DFT results

## Ge vacancy near the Al2O3/Ge(001) interface, 0.6 Å into the Ge from interface 1, the upper (001) face of Ge against Al2O3, at a site bonded to 2 Ge + 2 O
hybrid DFT (HSE06) results
remark: one site in one model; shallow levels aren't counted; the defect moves or rebonds away from this site; includes a wider rearrangement of the stack; the carrier is trapped on other atoms nearby; its rebonding leaves an atom further out short of a bond
stable charge with the Fermi level at the VBM of Ge: -1 e
stable charge with the Fermi level at the CBM of Ge: -4 e

## near-interface H interstitial in SiO2/Ge(001), 4.2 Å into the Ge from interface 2, bonded to 2 Ge at charge +1, bonded to 1 Ge at charge -1
DFT (r2SCAN) results
remark: one site in one model; shallow levels aren't counted; its depth differs with its charge
stable charge with the Fermi level at the VBM of Ge: 1 e
stable charge with the Fermi level at the CBM of Ge: -1 e

## Ge vacancy near the GeO2/Ge(001) interface, 5.1 Å into the Ge from interface 1, at a site bonded to 4 Ge
TASK results
remark: one site in one model; shallow levels aren't counted
stable charge with the Fermi level at the VBM of Ge: 0.00 e
stable charge with the Fermi level at the CBM of Ge: -2 e

## Ge vacancy near the HfO2/Ge(001) interface, 7.5 Å into the Ge from interface 1, the upper (001) face of Ge against HfO2, at a site bonded to 4 Ge
hybrid DFT (HSE06) results
remark: one site in one model; shallow levels aren't counted; a nearby site is lower; a lower state of another sort isn't counted
stable charge with the Fermi level at the VBM of Ge: 0.00 e
stable charge with the Fermi level at the CBM of Ge: -2 e